Ir2CoFeTa2Mg2 (P-4m2, no. 115) by r²SCAN -> magnitude of the Fe spin magnetic moment with spin-orbit coupling 1.73 μ_B, magnitude of the Co spin magnetic moment with spin-orbit coupling 1.48 μ_B, magnitude of the Ir spin magnetic moment with spin-orbit coupling 0.12 μ_B, net μ_spin (SOC) 0.13 μB per formula unit
TaUKS6 (P312, no. 149) by r2SCAN+rVV10 -> electron effective mass in the ab plane 44 m_e